transition state for the gas-phase protolysis reaction Rh(NH₂)F₅ + NH₃ → Rh(NH₂)₂F₄ + HF, quartet path by ωB97X-D3(BJ) -> H-F distance (forming bond) 0.98 Å, H-F Mayer bond order (forming bond) 0.81
transition state for the gas-phase protolysis reaction RhF₅I + HI → RhF₄I₂ + HF, quartet path by ωB97X-D3(BJ) -> H-F distance (forming bond) 1.51 Å, H-F Mayer bond order (forming bond) 0.15
the transition state of the gas-phase protolysis WO(OH)F3 + H2O → WO(OH)2F2 + HF, singlet path by ωB97X-D3(BJ) -> H-F distance (forming bond) 1.16 Å, H-F Mayer bond order (forming bond) 0.48